First-principles data

| Compound | Space group | Case | Theory | Remark | Result |
|---|---|---|---|---|---|
| LiKTeBr4Cl2 | C2 | - | vdW-DF-cx | doubtful | harmonic average of the effective mass of holes over crystal directions 4.153 mₑ |
| NiO | R-3m | +1.5% uniaxial strain along [1-100] | TM | - | magnetic moment per atom 0.00 Bohr magnetons per atom |
| Ir2Nb3Ti3 | Pmm2 | - | WC+SOC | - | electronic density of states near the Fermi level (within about 0.2 eV) 0.872 states/eV per atom |
| FeLaCN | P4/nmm | - | PBEsol+DMFT | - | calculated band-gap energy 0.00 eV |
| Sn2InPd3 | P6/mmm | ordering with P6/mmm symmetry, 60% of pairs unlike | r2SCAN-L | - | electronic density of states near the Fermi level (within about 0.4 eV) 0.356 states/eV per atom |
| BaPbCoGe2 | I4mm | - | optB88-vdW | - | V/N 23.5 Å³ per atom |
| zircon lutetium orthovanadate | - | biaxial ε∥ = +1.5%, (001) plane | r2SCAN | - | me* 1.20 mₑ |
| Hg2YbP2 | P-3m1 | - | HSE06 | - | heat of formation -0.41 eV/atom |